Relaxed structures from a DFT study of the reaction Mg-O-H* + Sn(NMe2)4 → Mg-O-Sn(NMe2)3* + HNMe2 (next cycle's ligand exchange; following O-H* + MgCp2 → O-Mg(C5H5)* + CpH and then O-Mg(C5H5)* + H2O → O-Mg(OH)* + CpH; the grafted Mg is bonded to two O and one OH of the surface) on α-cristobalite SiO2(101) with 4.9 single silanols per nm²

They can include metastable forms, forms that only their symmetry keeps from distorting, and reference structures, such as a clean host or a free molecule. Many lattices were held, and may come from another functional. Learned potentials proposed many of the starting structures, and made any amorphous part.

A slab (8 C, 40 H, 1 Mg, 4 N, 65 O, 32 Si and 1 Sn atoms), relaxed in r2SCAN+rVV10 with the first 40 atoms held:
151
Lattice="12.8567 0 0 -2.0524 12.6918 0 0 0 27.5" pbc="T T F"
H 7.08 2.814 6
H 3.353 5.987 6
H -0.375 9.16 6
H 8.755 12.333 6
H 1.73 0.184 6.474
H 10.859 3.357 6.474
H 7.132 6.53 6.474
H 3.405 9.703 6.474
O 5.86 1.102 7.332
O 2.133 4.275 7.332
O 11.262 7.448 7.332
O 7.535 10.621 7.332
Si 6.589 2.542 7.355
Si 2.862 5.715 7.355
Si -0.866 8.888 7.355
Si 8.264 12.061 7.355
Si 2.254 0.294 7.843
O 9.266 0.518 7.774
Si 11.383 3.467 7.843
O 5.539 3.691 7.774
Si 7.656 6.64 7.843
O 1.812 6.864 7.774
Si 3.929 9.813 7.843
O 10.942 10.037 7.774
O 0 2.816 7.898
O 9.129 5.989 7.898
O 5.402 9.162 7.898
O 1.675 12.335 7.898
Si 5.232 0.017 8.345
O 2.383 1.84 8.29
Si 1.505 3.19 8.345
O 11.512 5.013 8.29
Si 10.634 6.363 8.345
O 7.785 8.186 8.29
Si 6.907 9.536 8.345
O 4.058 11.358 8.29
O 7.806 2.577 8.414
O 4.078 5.75 8.414
O 0.351 8.923 8.414
O 9.48 12.096 8.414
Si 9.104 1.72 8.844
Si 5.38 4.895 8.847
O 10.408 2.673 8.868
O 6.681 5.851 8.865
Si 1.651 8.068 8.853
O 2.957 9.018 8.864
Si 10.775 11.237 8.854
O -0.776 12.189 8.866
O 5.236 0.642 9.845
O 1.572 3.795 9.842
O 10.664 6.97 9.84
O 6.939 10.169 9.827
O 8.881 1.133 10.33
O 5.202 4.315 10.342
O 1.463 7.491 10.347
O 10.517 10.671 10.343
O 0.074 2.109 11.192
O 9.149 5.314 11.232
O 5.484 8.486 11.231
O 1.737 11.627 11.215
Si 4.572 0.342 11.29
Si 0.873 3.52 11.266
Si 9.986 6.703 11.275
Si 6.277 9.897 11.266
O -0.129 4.746 11.578
O 8.992 7.926 11.617
O 5.252 11.098 11.608
O 3.578 1.546 11.727
Si 9.389 1.338 11.849
Si 5.649 4.524 11.88
Si 1.927 7.711 11.884
Si 11.056 10.832 11.864
O 10.843 0.673 12.046
O -0.344 10.171 11.98
O 3.398 7.079 12.13
O 9.518 2.9 12.231
O 7.106 3.885 12.17
Si 12.379 1.081 12.324
O 5.783 6.085 12.278
O 2.034 9.255 12.303
O -1.688 12.394 12.286
O 5.732 0.322 12.439
Si 8.662 4.262 12.371
O 11.125 6.646 12.425
Si 4.941 7.462 12.371
O 7.432 9.906 12.395
Si 1.164 10.634 12.398
O 1.958 3.459 12.473
Si -0.357 5.852 12.744
Si 5.062 12.228 12.745
O 8.326 0.595 12.814
O 4.552 3.782 12.8
O 0.88 6.891 12.81
Si 8.757 9.052 12.758
O 10.022 10.053 12.846
Si 3.346 2.691 12.862
O 12.48 1.796 13.783
O 8.906 4.92 13.848
O 5.137 8.157 13.837
O 1.265 11.324 13.805
H 0.362 2.399 13.942
H 6.054 8.217 14.145
H 9.813 4.84 14.177
O -0.597 5.13 14.175
O 8.411 8.326 14.178
O 4.998 11.542 14.228
O 3.24 2.053 14.333
H 8.748 7.429 14.295
H 4.679 10.631 14.264
H 0.138 4.612 14.572
H 3.142 4.958 14.654
Mg 3.623 0.168 14.79
H 5.203 3.696 14.924
H 1.839 6.077 15.048
H 0.667 0.62 15.305
C 2.449 5.257 15.443
H 4.103 12.642 15.408
O 5.32 0.276 15.784
H 6.67 3.362 15.849
N 1.574 4.131 15.83
C 5.615 3.658 15.93
H -0.979 11.692 15.885
H 5.333 1.242 16.137
C 1.056 0.063 16.157
H 3.031 5.663 16.287
H 5.592 4.668 16.365
N 2.421 0.5 16.501
H 0.056 5.417 16.502
Sn 2.792 2.588 16.624
N 4.892 2.682 16.749
C 0.652 4.583 16.887
H 0.353 0.179 16.994
H -0.033 3.776 17.159
H 0.877 11.367 17.408
C 0.848 12.434 17.668
H 1.158 4.929 17.796
H 3.911 0.045 17.938
H 6.49 2.115 17.985
C 5.504 2.592 18.078
H 5.661 3.576 18.538
H 0.199 12.55 18.543
H 0.785 1.458 18.662
N 2.418 2.783 18.655
H 4.888 1.996 18.752
H 3.688 4.457 18.821
C 1.232 2.244 19.275
H 0.454 3.011 19.443
C 2.929 3.915 19.393
H 2.138 4.641 19.653
H 1.461 1.802 20.259
H 3.397 3.602 20.343

A slab (8 C, 40 H, 1 Mg, 4 N, 65 O, 32 Si and 1 Sn atoms), relaxed in r2SCAN+rVV10 with the first 40 atoms held:
151
Lattice="12.8567 0 0 -2.0524 12.6918 0 0 0 27.5" pbc="T T F"
H 7.08 2.814 6
H 3.353 5.987 6
H -0.375 9.16 6
H 8.755 12.333 6
H 1.73 0.184 6.474
H 10.859 3.357 6.474
H 7.132 6.53 6.474
H 3.405 9.703 6.474
O 5.86 1.102 7.332
O 2.133 4.275 7.332
O 11.262 7.448 7.332
O 7.535 10.621 7.332
Si 6.589 2.542 7.355
Si 2.862 5.715 7.355
Si -0.866 8.888 7.355
Si 8.264 12.061 7.355
Si 2.254 0.294 7.843
O 9.266 0.518 7.774
Si 11.383 3.467 7.843
O 5.539 3.691 7.774
Si 7.656 6.64 7.843
O 1.812 6.864 7.774
Si 3.929 9.813 7.843
O 10.942 10.037 7.774
O 0 2.816 7.898
O 9.129 5.989 7.898
O 5.402 9.162 7.898
O 1.675 12.335 7.898
Si 5.232 0.017 8.345
O 2.383 1.84 8.29
Si 1.505 3.19 8.345
O 11.512 5.013 8.29
Si 10.634 6.363 8.345
O 7.785 8.186 8.29
Si 6.907 9.536 8.345
O 4.058 11.358 8.29
O 7.806 2.577 8.414
O 4.078 5.75 8.414
O 0.351 8.923 8.414
O 9.48 12.096 8.414
Si 9.104 1.72 8.844
Si 5.38 4.895 8.847
O 10.409 2.673 8.868
O 6.681 5.85 8.865
Si 1.652 8.068 8.853
O 2.957 9.018 8.864
Si 10.774 11.237 8.854
O -0.776 12.189 8.867
O 5.236 0.642 9.844
O 1.574 3.796 9.842
O 10.664 6.967 9.842
O 6.94 10.169 9.827
O 8.88 1.134 10.33
O 5.2 4.315 10.342
O 1.464 7.492 10.347
O 10.515 10.671 10.343
O 0.077 2.107 11.187
O 9.151 5.308 11.233
O 5.492 8.479 11.229
O 1.741 11.625 11.215
Si 4.575 0.34 11.291
Si 0.876 3.517 11.265
Si 9.99 6.696 11.278
Si 6.281 9.893 11.266
O -0.126 4.743 11.58
O 8.996 7.92 11.624
O 5.252 11.09 11.61
O 3.58 1.542 11.73
Si 9.39 1.334 11.85
Si 5.649 4.521 11.88
Si 1.928 7.712 11.884
Si 11.057 10.83 11.863
O 10.845 0.671 12.04
O -0.344 10.17 11.973
O 3.4 7.08 12.127
O 9.517 2.896 12.238
O 7.106 3.88 12.166
Si 12.38 1.079 12.32
O 5.783 6.081 12.281
O 2.035 9.256 12.305
O -1.687 12.393 12.286
O 5.738 0.321 12.436
Si 8.661 4.257 12.371
O 11.127 6.636 12.43
Si 4.944 7.459 12.37
O 7.436 9.903 12.395
Si 1.163 10.633 12.397
O 1.96 3.456 12.473
Si -0.35 5.848 12.748
Si 5.064 12.222 12.745
O 8.332 0.586 12.814
O 4.554 3.778 12.802
O 0.883 6.891 12.809
Si 8.761 9.05 12.76
O 10.025 10.051 12.847
Si 3.347 2.688 12.864
O 12.48 1.798 13.777
O 8.899 4.917 13.849
O 5.14 8.156 13.835
O 1.256 11.326 13.804
H 0.355 2.411 13.927
H 6.056 8.214 14.144
H 9.803 4.834 14.184
O -0.578 5.127 14.181
O 8.413 8.329 14.183
O 4.995 11.537 14.228
O 3.239 2.054 14.338
H 8.748 7.432 14.302
H 4.687 10.621 14.261
H 0.169 4.629 14.585
H 3.186 4.959 14.63
Mg 3.599 0.165 14.8
H 5.233 3.681 14.922
H 1.904 6.103 15.023
H 0.644 0.66 15.332
C 2.505 5.278 15.422
H 4.081 12.615 15.396
O 5.304 0.254 15.784
H 6.696 3.319 15.84
N 1.615 4.172 15.83
C 5.647 3.634 15.926
H -1.019 11.73 15.917
H 5.331 1.22 16.133
C 1.033 0.103 16.184
H 3.102 5.684 16.256
H 5.645 4.644 16.362
N 2.407 0.523 16.514
H 0.127 5.492 16.499
Sn 2.809 2.608 16.624
N 4.91 2.67 16.747
C 0.712 4.653 16.891
H 0.339 0.231 17.026
H 0.016 3.863 17.182
H 0.836 11.391 17.438
C 0.83 12.46 17.685
H 1.234 5.005 17.79
H 3.902 0.055 17.943
H 6.499 2.074 17.982
C 5.522 2.569 18.075
H 5.698 3.551 18.534
H 0.191 12.599 18.565
H 0.778 1.524 18.664
N 2.438 2.816 18.655
H 4.895 1.986 18.751
H 3.743 4.462 18.821
C 1.241 2.302 19.275
H 0.479 3.085 19.443
C 2.971 3.938 19.392
H 2.195 4.681 19.649
H 1.461 1.856 20.261
H 3.43 3.617 20.344

A slab (8 C, 40 H, 1 Mg, 4 N, 65 O, 32 Si and 1 Sn atoms), relaxed in r2SCAN+rVV10 with the first 40 atoms held:
151
Lattice="12.8567 0 0 -2.0524 12.6918 0 0 0 27.5" pbc="T T F"
H 7.08 2.814 6
H 3.353 5.987 6
H -0.375 9.16 6
H 8.755 12.333 6
H 1.73 0.184 6.474
H 10.859 3.357 6.474
H 7.132 6.53 6.474
H 3.405 9.703 6.474
O 5.86 1.102 7.332
O 2.133 4.275 7.332
O 11.262 7.448 7.332
O 7.535 10.621 7.332
Si 6.589 2.542 7.355
Si 2.862 5.715 7.355
Si -0.866 8.888 7.355
Si 8.264 12.061 7.355
Si 2.254 0.294 7.843
O 9.266 0.518 7.774
Si 11.383 3.467 7.843
O 5.539 3.691 7.774
Si 7.656 6.64 7.843
O 1.812 6.864 7.774
Si 3.929 9.813 7.843
O 10.942 10.037 7.774
O 0 2.816 7.898
O 9.129 5.989 7.898
O 5.402 9.162 7.898
O 1.675 12.335 7.898
Si 5.232 0.017 8.345
O 2.383 1.84 8.29
Si 1.505 3.19 8.345
O 11.512 5.013 8.29
Si 10.634 6.363 8.345
O 7.785 8.186 8.29
Si 6.907 9.536 8.345
O 4.058 11.358 8.29
O 7.806 2.577 8.414
O 4.078 5.75 8.414
O 0.351 8.923 8.414
O 9.48 12.096 8.414
Si 9.105 1.719 8.849
Si 5.382 4.897 8.844
O 10.408 2.675 8.867
O 6.681 5.853 8.865
Si 1.65 8.066 8.855
O 2.956 9.017 8.864
Si 10.777 11.238 8.857
O -0.777 12.193 8.864
O 5.245 0.642 9.846
O 10.644 7 9.824
O 6.938 10.177 9.821
O 1.55 3.778 9.85
O 8.892 1.139 10.339
O 5.209 4.322 10.341
O 1.457 7.476 10.345
O 10.544 10.679 10.354
O 9.139 5.352 11.232
O 5.42 8.546 11.221
Si 6.235 9.947 11.245
O 1.66 11.669 11.174
Si 4.533 0.361 11.271
O 0.013 2.157 11.269
Si 0.847 3.546 11.281
Si 9.949 6.756 11.252
O 5.227 11.173 11.541
O -0.134 4.802 11.555
O 8.942 7.972 11.581
O 3.58 1.607 11.683
Si 9.346 1.36 11.876
Si 5.642 4.574 11.876
Si 1.903 7.726 11.885
Si 11.035 10.863 11.891
O 10.796 0.707 12.134
O -0.368 10.219 12.085
O 9.482 2.93 12.233
O 7.094 3.945 12.203
O 5.772 6.142 12.244
O 3.372 7.1 12.16
O 2.012 9.282 12.247
O -1.731 12.428 12.302
Si 12.337 1.113 12.399
Si 8.655 4.306 12.38
O 11.106 6.744 12.383
Si 4.915 7.508 12.363
O 7.377 9.944 12.39
Si 1.17 10.672 12.399
O 5.643 0.297 12.478
O 1.947 3.499 12.475
Si -0.405 5.91 12.706
Si 8.705 9.087 12.736
Si 5.01 12.23 12.75
O 8.244 0.639 12.814
Si 3.345 2.739 12.83
O 4.532 3.849 12.793
O 0.851 6.921 12.826
O 9.971 10.082 12.841
O 8.932 4.976 13.846
O 5.139 8.195 13.831
O 1.406 11.367 13.785
O 12.459 1.779 13.877
H 0.347 2.351 14.122
H 9.858 4.93 14.132
O -0.751 5.159 14.108
H 6.065 8.257 14.115
O 8.353 8.337 14.144
H 4.757 10.51 14.156
O 4.972 11.452 14.174
O 3.3 2.06 14.289
H 8.695 7.441 14.253
H -0.121 4.48 14.416
Mg 4.121 0.216 14.617
H 4.889 4.227 14.925
H 2.649 5.076 14.867
H 1.029 0.234 15.069
H 1.162 5.831 15.441
H 6.502 0.432 15.632
O 5.639 0.844 15.588
H -0.425 11.358 15.606
N 1.25 3.732 15.73
C 1.903 5.059 15.668
C 5.289 4.202 15.935
H 6.383 4.195 15.867
C -0.593 12.394 15.919
H 5.295 2.084 16.103
N 2.749 0.3 16.31
Sn 2.735 2.39 16.436
H -0.59 4.502 16.41
H 4.976 5.097 16.48
N 4.837 2.982 16.628
H 2.387 5.354 16.613
C 0.157 3.762 16.719
H -1.326 12.396 16.739
H -0.333 2.785 16.759
H 1.43 11.218 17.134
C 1.279 12.261 17.441
H 0.487 4.03 17.729
H 2.255 12.677 17.697
H 6.516 2.682 17.847
C 5.45 2.898 17.97
H 0.642 12.257 18.334
H 1.095 0.921 18.532
N 2.41 2.564 18.485
H 5.343 3.839 18.51
H 4.98 2.106 18.552
H 3.311 4.465 18.634
C 1.387 1.781 19.139
C 2.657 3.795 19.199
H 0.47 2.365 19.338
H 1.73 4.357 19.414
H 1.74 1.395 20.11
H 3.143 3.604 20.171

A slab (8 C, 40 H, 1 Mg, 4 N, 65 O, 32 Si and 1 Sn atoms), relaxed in r2SCAN+rVV10 with the first 40 atoms held:
151
Lattice="12.8567 0 0 -2.0524 12.6918 0 0 0 27.5" pbc="T T F"
H 7.08 2.814 6
H 3.353 5.987 6
H -0.375 9.16 6
H 8.755 12.333 6
H 1.73 0.184 6.474
H 10.859 3.357 6.474
H 7.132 6.53 6.474
H 3.405 9.703 6.474
O 5.86 1.102 7.332
O 2.133 4.275 7.332
O 11.262 7.448 7.332
O 7.535 10.621 7.332
Si 6.589 2.542 7.355
Si 2.862 5.715 7.355
Si -0.866 8.888 7.355
Si 8.264 12.061 7.355
Si 2.254 0.294 7.843
O 9.266 0.518 7.774
Si 11.383 3.467 7.843
O 5.539 3.691 7.774
Si 7.656 6.64 7.843
O 1.812 6.864 7.774
Si 3.929 9.813 7.843
O 10.942 10.037 7.774
O 0 2.816 7.898
O 9.129 5.989 7.898
O 5.402 9.162 7.898
O 1.675 12.335 7.898
Si 5.232 0.017 8.345
O 2.383 1.84 8.29
Si 1.505 3.19 8.345
O 11.512 5.013 8.29
Si 10.634 6.363 8.345
O 7.785 8.186 8.29
Si 6.907 9.536 8.345
O 4.058 11.358 8.29
O 7.806 2.577 8.414
O 4.078 5.75 8.414
O 0.351 8.923 8.414
O 9.48 12.096 8.414
Si 9.105 1.719 8.849
Si 5.382 4.897 8.844
O 10.408 2.675 8.866
O 6.681 5.853 8.865
Si 1.65 8.066 8.855
O 2.956 9.017 8.863
Si 10.776 11.238 8.857
O -0.777 12.193 8.863
O 5.247 0.64 9.848
O 10.648 6.997 9.825
O 6.939 10.179 9.82
O 1.549 3.779 9.85
O 8.89 1.139 10.338
O 5.21 4.322 10.341
O 1.459 7.477 10.346
O 10.54 10.68 10.353
O 9.137 5.354 11.232
O 5.415 8.552 11.219
Si 6.234 9.951 11.244
O 1.655 11.675 11.179
Si 4.535 0.362 11.273
O 0.011 2.157 11.264
Si 0.845 3.546 11.28
Si 9.951 6.756 11.253
O 5.229 11.178 11.538
O -0.134 4.801 11.56
O 8.946 7.975 11.577
O 3.587 1.614 11.682
Si 9.343 1.362 11.875
Si 5.642 4.58 11.874
Si 1.903 7.732 11.886
Si 11.031 10.865 11.89
O 10.793 0.708 12.132
O -0.372 10.219 12.081
O 9.48 2.933 12.229
O 7.092 3.949 12.205
O 5.772 6.149 12.238
O 3.372 7.107 12.166
O 2.01 9.288 12.247
O -1.734 12.43 12.301
Si 12.333 1.114 12.396
Si 8.654 4.308 12.38
O 11.104 6.739 12.388
Si 4.915 7.514 12.363
O 7.376 9.944 12.389
Si 1.163 10.676 12.402
O 5.642 0.294 12.481
O 1.945 3.493 12.476
Si -0.403 5.91 12.71
Si 8.704 9.087 12.733
O 8.24 0.644 12.814
Si 3.349 2.744 12.829
O 4.528 3.862 12.793
O 0.849 6.927 12.825
O 9.968 10.084 12.842
Si 5.011 12.231 12.751
O 8.932 4.976 13.848
O 5.147 8.2 13.83
O 1.389 11.368 13.791
O 12.455 1.787 13.871
H 0.35 2.354 14.106
H 9.855 4.921 14.14
O -0.738 5.164 14.117
H 6.074 8.252 14.114
O 8.349 8.335 14.139
H 4.788 10.5 14.153
O 4.979 11.448 14.173
O 3.312 2.068 14.29
H 8.699 7.443 14.256
H -0.097 4.497 14.431
Mg 4.109 0.216 14.62
H 2.73 5.053 14.781
H 4.947 4.238 14.922
H 1.023 0.302 15.082
H 1.273 5.872 15.342
H 6.497 0.393 15.627
O 5.643 0.823 15.578
C 1.998 5.092 15.594
H -0.468 11.415 15.627
N 1.313 3.788 15.733
H 6.45 4.173 15.849
C 5.358 4.195 15.928
C -0.61 12.457 15.935
H 5.331 2.068 16.079
N 2.748 0.332 16.319
Sn 2.778 2.425 16.441
H -0.473 4.651 16.441
H 5.064 5.091 16.484
H 2.506 5.42 16.516
N 4.892 2.976 16.613
H -0.27 2.938 16.843
C 0.255 3.894 16.752
H -1.341 12.482 16.756
H 1.388 11.234 17.144
C 1.262 12.281 17.45
H 0.626 4.184 17.742
H 2.247 12.675 17.705
H 6.583 2.66 17.81
C 5.517 2.867 17.948
H 0.626 12.292 18.344
H 5.058 2.059 18.516
N 2.477 2.619 18.491
H 5.411 3.794 18.512
H 1.124 1.008 18.558
H 3.412 4.505 18.609
C 1.434 1.869 19.153
C 2.761 3.849 19.193
H 0.53 2.476 19.342
H 1.849 4.428 19.426
H 1.775 1.489 20.13
H 3.266 3.655 20.155

A slab (8 C, 40 H, 1 Mg, 4 N, 65 O, 32 Si and 1 Sn atoms), relaxed in r2SCAN+rVV10 with the first 40 atoms held:
151
Lattice="12.8567 0 0 -2.0524 12.6918 0 0 0 27.5" pbc="T T F"
H 7.08 2.814 6
H 3.353 5.987 6
H -0.375 9.16 6
H 8.755 12.333 6
H 1.73 0.184 6.474
H 10.859 3.357 6.474
H 7.132 6.53 6.474
H 3.405 9.703 6.474
O 5.86 1.102 7.332
O 2.133 4.275 7.332
O 11.262 7.448 7.332
O 7.535 10.621 7.332
Si 6.589 2.542 7.355
Si 2.862 5.715 7.355
Si -0.866 8.888 7.355
Si 8.264 12.061 7.355
Si 2.254 0.294 7.843
O 9.266 0.518 7.774
Si 11.383 3.467 7.843
O 5.539 3.691 7.774
Si 7.656 6.64 7.843
O 1.812 6.864 7.774
Si 3.929 9.813 7.843
O 10.942 10.037 7.774
O 0 2.816 7.898
O 9.129 5.989 7.898
O 5.402 9.162 7.898
O 1.675 12.335 7.898
Si 5.232 0.017 8.345
O 2.383 1.84 8.29
Si 1.505 3.19 8.345
O 11.512 5.013 8.29
Si 10.634 6.363 8.345
O 7.785 8.186 8.29
Si 6.907 9.536 8.345
O 4.058 11.358 8.29
O 7.806 2.577 8.414
O 4.078 5.75 8.414
O 0.351 8.923 8.414
O 9.48 12.096 8.414
Si 9.104 1.719 8.849
Si 5.382 4.898 8.839
O 10.408 2.674 8.868
O 6.682 5.854 8.866
Si 1.649 8.064 8.858
O 2.957 9.015 8.865
Si 10.778 11.236 8.856
O -0.777 12.194 8.865
O 5.271 0.654 9.832
O 10.655 7.002 9.823
O 6.907 10.192 9.823
O 1.537 3.776 9.856
O 8.886 1.143 10.344
O 5.209 4.32 10.332
O 1.458 7.469 10.349
O 10.553 10.656 10.346
O 1.703 11.636 11.122
Si 4.516 0.359 11.226
O 0.028 2.12 11.246
O 9.194 5.319 11.222
O 5.452 8.51 11.212
Si 0.866 3.509 11.301
Si 9.981 6.738 11.257
Si 6.241 9.926 11.261
O 3.543 1.592 11.598
O -0.131 4.742 11.631
O 8.949 7.931 11.597
O 5.209 11.115 11.643
Si 9.353 1.346 11.879
Si 5.657 4.549 11.861
Si 1.911 7.707 11.891
Si 11.063 10.829 11.879
O 10.806 0.697 12.124
O -0.331 10.208 12.067
O 7.12 3.939 12.173
O 3.387 7.085 12.155
O 2.033 9.262 12.249
O 9.49 2.908 12.267
O 5.77 6.109 12.272
O -1.713 12.394 12.281
O 5.636 0.36 12.434
Si 12.356 1.072 12.373
Si 8.678 4.297 12.376
O 11.142 6.741 12.381
Si 4.927 7.488 12.362
O 7.404 9.93 12.384
Si 1.207 10.667 12.377
O 1.979 3.458 12.482
Si -0.388 5.886 12.748
Si 8.726 9.063 12.736
O 8.26 0.601 12.82
Si 3.369 2.665 12.817
O 4.569 3.783 12.772
O 0.875 6.89 12.84
O 10.004 10.041 12.829
Si 4.974 12.259 12.758
O 1.477 11.407 13.728
O 12.525 1.759 13.844
O 8.933 4.989 13.835
O 5.168 8.198 13.817
H 9.858 4.981 14.131
H 6.098 8.266 14.088
O 8.35 8.336 14.15
H 0.547 1.688 14.238
O 3.384 1.953 14.243
O -0.771 5.183 14.172
O 4.682 11.617 14.236
H -0.406 4.307 14.345
H 8.726 7.459 14.296
H 4.621 10.653 14.274
Mg 4.471 0.178 14.475
H 5.038 4.021 14.595
H 3.192 5.305 15.015
H 1.723 3.758 15.128
O 5.763 1.534 15.267
H 4.581 6.351 15.357
H 6.725 5.406 15.535
N 4.94 4.27 15.58
H 6.558 1.288 15.748
C 4.053 5.445 15.668
H 1.665 0.602 15.89
H 6.925 3.702 15.989
H 0.462 2.979 16.104
C 1.346 3.647 16.148
C 6.286 4.576 16.099
H -0.003 11.577 16.076
N 3.66 0.199 16.425
Sn 4.147 2.299 16.457
H 0.976 4.633 16.475
C 0.182 12.577 16.488
H 3.696 5.556 16.693
N 2.358 3.131 17.031
H 6.218 4.848 17.152
H 2.104 10.994 17.189
H 3.42 12.173 17.237
C 2.341 12.052 17.37
H -0.209 12.609 17.515
H 6.688 1.128 17.835
H 0.939 2.01 18.147
N 5.162 2.527 18.231
C 1.794 2.693 18.29
H 7.275 2.698 18.416
H 2.104 12.276 18.421
C 6.456 1.959 18.507
H 3.949 4.134 18.829
H 2.541 2.17 18.895
H 1.428 3.547 18.884
C 4.862 3.616 19.131
H 5.677 4.364 19.171
H 6.507 1.556 19.532
H 4.72 3.259 20.165

A slab (8 C, 40 H, 1 Mg, 4 N, 65 O, 32 Si and 1 Sn atoms), relaxed in r2SCAN+rVV10 with the first 40 atoms held:
151
Lattice="12.8567 0 0 -2.0524 12.6918 0 0 0 27.5" pbc="T T F"
H 7.08 2.814 6
H 3.353 5.987 6
H -0.375 9.16 6
H 8.755 12.333 6
H 1.73 0.184 6.474
H 10.859 3.357 6.474
H 7.132 6.53 6.474
H 3.405 9.703 6.474
O 5.86 1.102 7.332
O 2.133 4.275 7.332
O 11.262 7.448 7.332
O 7.535 10.621 7.332
Si 6.589 2.542 7.355
Si 2.862 5.715 7.355
Si -0.866 8.888 7.355
Si 8.264 12.061 7.355
Si 2.254 0.295 7.843
O 9.267 0.518 7.773
Si 11.383 3.467 7.843
O 5.539 3.691 7.773
Si 7.656 6.64 7.843
O 1.812 6.864 7.773
Si 3.929 9.813 7.843
O 10.941 10.037 7.773
O 0 2.816 7.898
O 9.129 5.989 7.898
O 5.402 9.162 7.898
O 1.675 12.335 7.898
Si 5.232 0.017 8.345
O 2.383 1.84 8.29
Si 1.505 3.19 8.345
O 11.512 5.013 8.29
Si 10.634 6.363 8.345
O 7.785 8.186 8.29
Si 6.907 9.536 8.345
O 4.058 11.358 8.29
O 7.806 2.577 8.414
O 4.078 5.75 8.414
O 0.351 8.923 8.414
O 9.481 12.096 8.414
Si 9.109 1.721 8.849
O 10.407 2.679 8.866
Si 5.378 4.894 8.856
O 6.682 5.849 8.864
Si 1.65 8.064 8.854
O 2.954 9.019 8.863
Si 10.779 11.236 8.856
O -0.777 12.194 8.863
O 5.224 0.643 9.842
O 1.51 3.842 9.816
O 10.646 7.009 9.822
O 6.956 10.18 9.818
O 1.458 7.464 10.34
O 10.564 10.654 10.345
O 8.937 1.145 10.352
O 5.199 4.344 10.368
O 9.174 5.362 11.242
O 5.449 8.518 11.194
Si 6.253 9.92 11.233
Si 4.513 0.42 11.28
O 0.054 2.187 11.25
Si 0.83 3.61 11.255
Si 9.964 6.779 11.26
O 1.656 11.719 11.262
O 5.226 11.138 11.524
O 3.573 1.677 11.65
O -0.197 4.818 11.574
O 8.943 7.989 11.586
Si 9.406 1.375 11.886
Si 5.651 4.569 11.909
Si 1.908 7.725 11.877
Si 11.056 10.861 11.88
O 3.384 7.114 12.147
O -0.353 10.215 12.113
O 10.865 0.775 12.19
O 7.119 3.957 12.187
O 2.03 9.288 12.206
O -1.68 12.434 12.231
O 9.483 2.938 12.267
O 5.769 6.138 12.29
O 5.705 0.393 12.415
Si 12.43 1.13 12.393
O 1.994 3.662 12.371
Si 8.672 4.329 12.393
O 11.116 6.801 12.395
Si 4.924 7.51 12.362
O 7.375 9.958 12.396
Si 1.181 10.664 12.442
Si 5.02 12.263 12.649
Si -0.412 5.936 12.731
Si 8.714 9.105 12.741
O 8.323 0.568 12.799
Si 3.306 2.812 12.791
O 0.859 6.929 12.825
O 9.971 10.111 12.831
O 4.6 3.795 12.861
O 5.169 8.272 13.796
O -0.155 1.793 13.856
O 8.933 5.01 13.852
O 1.451 11.273 13.866
O -0.772 5.205 14.145
H 6.073 8.193 14.14
H 4.978 10.548 14.134
O 4.712 11.483 14.089
H 0.762 1.756 14.174
O 2.935 2.186 14.226
H 9.855 4.988 14.156
O 8.348 8.376 14.153
H -0.335 4.368 14.341
H 8.75 7.517 14.33
H 3.684 1.799 14.772
H 7.665 2.232 14.77
Mg 2.855 12.013 14.843
H 5.646 1.789 15.022
H 8.894 0.019 15.45
O 5.027 1.167 15.418
C 7.746 2.46 15.851
H 8.694 3.005 15.974
H 6.945 3.16 16.115
C 8.847 0.408 16.48
H 3.459 9.422 16.521
H 9.796 0.935 16.669
N 7.724 1.296 16.703
H 4.907 10.436 16.736
H 1.209 10.46 16.763
N 3.068 11.474 16.843
H 3.105 1.871 16.935
C 3.88 10.272 17.076
H 3.896 3.432 17.182
H 1.1 12.173 17.208
H 6.75 12.249 17.166
C 1.693 11.263 17.334
Sn 6.005 0.615 17.562
C 3.557 2.513 17.69
H 3.928 9.993 18.136
N 4.604 1.823 18.414
H 2.765 2.803 18.396
H 1.661 10.989 18.396
H 8.635 1.025 19.077
H 5.498 3.592 19.231
N 4.878 12.498 19.211
C 5.095 2.609 19.534
C 8.108 0.403 19.802
H 3.159 11.419 19.77
H 5.885 2.07 20.063
H 4.281 2.797 20.248
C 4.077 11.821 20.204
H 6.752 12.319 20.16
H 7.866 1.037 20.675
H 4.629 10.979 20.654
H 3.775 12.485 21.036
